Calculated properties

| Crystal | System | Theory | Remark | Result |
|---|---|---|---|---|
| H elimination from cyclo[CH2CH2CH2CHCH2CH2CHCH]* on Ir(211) to give cod* + H* | cod: 1,5-cyclooctadiene | harmonic transition-state theory on rev-vdW-DF2 | this method missed its lab check on barriers | base-10 logarithm of the forward reaction rate constant in s⁻¹ at 200 °C 11.3; base-10 logarithm of the forward reaction rate constant in s⁻¹ at 300 °C 11.6; base-10 logarithm of the forward reaction rate constant in s⁻¹ at 400 °C 11.9; 300 °C reverse rate constant per site at unit coverages, log10(k/s⁻¹) 4.4 |
| a-SiO2 functionalized with OH at 4.1 groups/nm² | C atom (bonded to 3 H and C; one of 2 alike) of intact adsorbed AlMe2(OiPr), coverage 0.69 per nm² | r²SCAN ΔSCF on r²SCAN+rVV10 geometries | not checked against measurements; one small patch, and a learned potential made the glass; the surface is metastable, as it has a lower form; at best metastable, as a reacted form is lower | C 1s binding energy shift relative to C bonded to 3 H and C in gas-phase AlMe2(OiPr) 0.27 eV; initial-state part of the C 1s shift (relative to C bonded to 3 H and C in gaseous AlMe2(OiPr)) 0.94 eV; final-state (screening) part of the C 1s shift (relative to C bonded to 3 H and C in gaseous AlMe2(OiPr)) -0.67 eV |
| amorphous In-Ga oxide (In:Ga = 1:2) | O atom (bonded to 2 In and 2 Ga; to 2 In and 1 Ga without the defect; 2.93 Å from the defect) at an O vacancy holding one H (charge -1; as H on metal; the missing O was bonded to 2 In and 2 Ga; nearest metals Ga at 1.9 Å, Ga at 2.4 Å, In at 2.5 Å, In at 2.6 Å and In at 2.7 Å) | LAK on r²SCAN geometries | such values missed their lab check; a learned potential made the glass; metals trap two of the electrons, and in HSE06 such forms are almost never as stable as charge +1 | ¹⁷O quadrupole coupling C_Q (eQV_zz/h) 2.92 MHz |
| elementary step CH3CH2I* + * → C2H5* + I* on Co(0001) | - | harmonic transition-state theory on r²SCAN+rVV10//rev-vdW-DF2 | the same calculation in rev-vdW-DF2 missed its lab check on barriers; the barrier may be too low, as DFT didn't follow the whole path | base-10 logarithm of the forward reaction rate constant in s⁻¹ at 200 °C 12.4; base-10 logarithm of the forward reaction rate constant in s⁻¹ at 300 °C 12.5; base-10 logarithm of the forward reaction rate constant in s⁻¹ at 400 °C 12.7; 300 °C reverse rate constant per site at unit coverages, log10(k/s⁻¹) -1.4; log10 of the reaction probability per gas-surface collision at 300 °C 0.0 |
| complexation equilibrium [Ni(H2O)6]²⁺ + CH3O3S⁻ ⇌ [Ni(CH3O3S)(H2O)5]⁺ + H2O in water | ligand, in any protonation state: methanesulfonate | LC-ωPBE-D3(BJ)/SMD//B3LYP-D4 with no outer waters | the same calculation in ωB97M-V/SMD missed its lab check; the method's mean absolute error on like measurements is 8.8 log units | log10 of the complex formation constant at 25 °C 3.1 |
| gaseous CH2Cl2 | name: dichloromethane | ωB97M-V//ωB97X-D3(BJ) | - | weight of Cl-centered 3p orbitals in the fragmented anion's excess-electron orbital 92 %; weight of C-centered 2p orbitals in the fragmented anion's excess-electron orbital 7 %; RMS radius of the excess-electron orbital in the fragmented anion 1.7 Å |
| B1 MgO | C substitutional on O, charge -2, no free-carrier scattering, 1e20 defects/cm³ | r²SCAN + T-matrix and Boltzmann transport | this method missed its lab check on dopants that give free carriers; the defect's scattering is probably a little low | avg. phonon-defect relaxation rate 1/τ_def (f = 2 THz) 0.083 ns⁻¹; avg. phonon-defect relaxation rate 1/τ_def (f = 3 THz) 0.47 ns⁻¹; avg. phonon-defect relaxation rate 1/τ_def (f = 4 THz) 2.6 ns⁻¹; avg. phonon-defect relaxation rate 1/τ_def (f = 6 THz) 45 ns⁻¹; avg. phonon-defect relaxation rate 1/τ_def (f = 8 THz) 160 ns⁻¹; avg. phonon-defect relaxation rate 1/τ_def (f = 12 THz) 160 ns⁻¹ |
| gaseous WOCl | - | r²SCAN-D4//PBE0-D3(BJ) | - | energy of the broken-symmetry doublet relative to the quartet 35.9 kJ/mol |